Computed values

Compound; Symmetry; Method; Result
cesium dysprosium zinc sulfide CsDyZnS3; No. 63; r²SCAN+rVV10; distance to the next valence band 0.01 eV
Ac2CuRuO6; I4/m; r²SCAN+U; energy of formation -2.47 eV per atom